First-principles data

| Compound | Space group | Theory | Result |
|---|---|---|---|
| AgCu3O2 | R-3m, no. 166 | PBE+U+D3(BJ) | shear modulus (Hill average) 7.86 GPa; Young's modulus (Hill average) 22.85 GPa; elastic constant C11 92.04 GPa; elastic constant C12 65.95 GPa; elastic constant C13 93.43 GPa |
| TiNiCuCd | P4mm | MACE-MPA-0 (machine-learned potential) | shear modulus (Hill average) 40.06 GPa; Young's modulus (Hill average) 106.4 GPa; elastic constant C11 142.3 GPa; elastic constant C12 103.1 GPa; elastic constant C13 79.58 GPa; elastic constant C33 125.4 GPa |